Computed values

Q: What does r²SCAN give for Ti interstitial in a-HfSiO4 (charge +2, mean over cells' lowest sites) (remark: this method missed its lab check; a learned potential made the glass)?
A: The separation of the titanium atom from its closest neighbor is 2.06 Å.

Task: estimate the r²SCAN result for Ti on an interstitial site at the Shockley partial with a 90° angle between Burgers vector and dislocation line in cubic Si (space group No. 227) (Burgers vector 1/6⟨112⟩, line along ⟨110⟩, glide plane (111), core structure: glide set, with the single-period reconstruction, one defect per 15.4 Å of line).
Answer: Ti nearest-neighbour distance at the dislocation core (q = +1) 2.52 Å, Löwdin charge on Ti at the dislocation core in charge state +1 0.62 e, Hirshfeld moment on the Ti atom at the dislocation core (q = +1) 1.60 μB, core-centre distance of the minimum-energy site, charge +1 3.1 Å and ΔV/V (Voronoi) of its most favorable site in the clean core (q = +1) 0.9 %